Calculated properties

formula, symmetry, functional, shear elastic modulus [GPa], E [GPa]
Cu2Ga2SSe3, "C2, no. 5", DFT (r2SCAN), 34, 88